Calculated properties

crystal; symmetry; case; method; remark; result
Hf3Al2 (100) surface; P42/mnm; 3.7 Å film; r²SCAN; -; "average nearest-neighbour interatomic distance 2.823 Å; geometric slab thickness excluding atomic radii 2.527 Å; min. internuclear distance 2.763 Å"
Ti2Rh; I4/mmm; -; optB88-vdW; -; DOS within ~0.4 eV of EF 0.658 states/eV per atom
Mn3N2 (0001) surface; R-3c; 6.8 Å film; DFT-LDA; -; "DOS within ~0.2 eV of EF 0.763 states/eV per atom; degree of spin polarisation around EF 18.23 %; maximum spin magnetic moment on a single atom 2.641 μB"
Mn5Si3-type Y5Si3; -; sodium substituting for silicon (Na_Si), 8.33% Na; r²SCAN; -; "unit-cell parameter a 8.511 Å; c 6.393 Å; average distance from the dopant site to its 11 nearest neighbors 3.300 Å; relative change in mean atomic volume 1.614 %"
In2AlN2As; P3m1; selenium substituting for arsenic (Se_As), 1 in 4; MGGAC; -; DOS within ~0.4 eV of EF 0.063 states/eV per atom
Cu3BiSe4; Pmn21; (110) surface, 10.4 Å film; r2SCAN+D3(BJ)+SOC; -; DOS within ~0.2 eV of EF 0.678 states/eV per atom
HgPH3; P21/m; -; r2SCAN+rVV10; -; "absorption edge at α = 10 μm⁻¹ 2.644 eV; reflectivity R(λ = 589 nm) 19.37 %; optical constant n at 589 nm 2.572; k at 589 nm 0.000; optical constant n at 193 nm 1.353; k at 193 nm 0.922"
In2AlGa3Te5Se; Cm; -; HSE06+D3; -; "avg. distance from Ga to its 4 NNs 2.616 Å; avg. distance from Al to its 4 NNs 2.645 Å"
Zr2Ti5N7; R-3m; lead substituting for titanium (Pb_Ti) (site 3 of 3), 20% Pb; MS1; -; DOS within ~0.4 eV of EF 0.273 states/eV per atom
ordered In0.25Ga0.75As; P3m1; lead substituting for indium (Pb_In), 1 in 4; r²SCAN; -; "unit-cell parameter a 4.091 Å; c 13.53 Å; average distance from the dopant site to its 4 nearest neighbors 2.714 Å; relative change in mean atomic volume 1.489 %"
La3N2S (11-20) surface; P-3m1; 3.8 Å film; r2SCAN+SOC; -; surface formation energy 0.8 J m-2
Zr6VNiO2; Amm2; -; GGA-PBEsol; -; E_form -1.2 eV/atom
Sr2RuH6; Fm-3m; (110) surface, 10.6 Å film; HISS+SOC; -; ionization potential (IP) 5.1 eV
SrSn5Te6 (010) surface; C2/m; 20.2 Å film; HSE; -; ionization potential (IP) 5.0 eV
MnFe2MgN; P4/mmm; -; DFT-LDA; -; net magnetic moment μ 0.9 μB/atom
Ni3Cu2Al (0001) surface; P-3m1; 12.3 Å film; BEEF-vdW; -; DOS within ~0.2 eV of EF 0.850 states/eV per atom
Y3SbO7; Cmcm; iridium substituting for antimony (Ir_Sb), 1 in 4; EV93; -; "computed largest gap near EF 2.190 eV; computed energy gap between occupied and unoccupied states 0.345 eV"
In2Al2NAs3; Amm2; neutral aluminum-on-arsenic antisite (Al_As) (site 1 of 2), 32-atom cell, from the pure elements; HSE; doubtful: it includes the strain energy of another functional's geometry; formation energy E_f 2.2 eV
ordered PdGa0.25Al0.75; R3; neutral aluminum-on-gallium antisite (Al_Ga), 32-atom cell; r²SCAN; -; "average displacement of first-nearest-neighbor atoms away from the defect site -0.011 Å; maximum host-atom displacement 0.015 Å"
Au7Ag5; C2/m; neutral silver monovacancy (V_Ag) (next to 4 Ag and 8 Au), 36-atom cell; r2SCAN-L; -; DOS within ~0.4 eV of EF 0.261 states/eV per atom
H6AsNO4; I-42d; carbon substituting for nitrogen (C_N), 1 in 4; DD-r2SCANH; doubtful: the cell's symmetry or starting geometry may have kept it from a lower structure; "computed largest gap near EF 5.852 eV; computed energy gap between occupied and unoccupied states 0.000 eV; maximum spin magnetic moment on a single atom 0.242 μB"
CaGa4; P-1; neutral gallium monovacancy (V_Ga) (site 2 of 2), 25-atom cell; r²SCAN; -; "average displacement of first-nearest-neighbor atoms away from the defect site -0.281 Å; maximum host-atom displacement 0.370 Å"
Sr2ZnPAs; Cmc21; (100) surface, 6.3 Å film; GAM; -; conduction band minimum below the vacuum level 3.3 eV
Ga2Al5As7; R3m; -; r²SCAN; -; "unit-cell parameter a 4.013 Å; c 68.78 Å"
Tl4Cr2F2I3Cl3; C2; -; r²SCAN; -; net magnetic moment μ 0.6 μB/atom
BaAgP (11-20) surface; P63/mmc; 6.6 Å film; r²SCAN; -; conduction band minimum below the vacuum level 3.2 eV
RbBrCl2; R-3m; tellurium substituting for bromine (Te_Br), 1 in 12; HSE; doubtful: it includes the strain energy of another functional's geometry; substitution energy E_sub 0.6 eV
Mn6AlGa; P4/mmm; -; GGA-PBEsol; -; net magnetic moment μ 0.7 μB/atom
Cu4InSb; F-43m; neutral copper-on-indium antisite (Cu_In), 24-atom cell, from the pure elements; mBEEF; doubtful; formation energy E_f -0.1 eV
SrPtAl2 (11-20) surface; R-3m; 4.3 Å film; r²SCAN; -; DOS within ~0.2 eV of EF 0.601 states/eV per atom
ScZrZn2; P4/mmm; neutral scandium-on-zinc antisite (Sc_Zn), 32-atom cell; r²SCAN; -; DOS within ~0.4 eV of EF 0.815 states/eV per atom
CuAlTe2; -; sheet; HSE; -; "computed largest gap near EF 1.992 eV; computed energy gap between occupied and unoccupied states 1.992 eV"